Calculated properties

When a surface Si atom (bonded to 3 O, and to C of the adsorbate; 1.6 Å below the adsorbate-free surface's top heavy atom) beside reacted C2H2 (turned into C2H3O (with OH from the slab, on Si)) on hydroxylated α-cristobalite SiO$_2$(101) (single silanols, 4.9 OH/nm²) (surface coverage 0.61 nm⁻²) is calculated with r2SCAN+rVV10 (remark: other products may be lower), the smallest bonded Si–O distance is 1.62 Å, the d$_{max}$(Si–O) is 1.63 Å and the d(Si–C_ads) is 1.83 Å.